Computed values

N12 run on HfNbTi2N4 (I4/mmm, No. 139) finished: atomic volume = 10.1 Å³/atom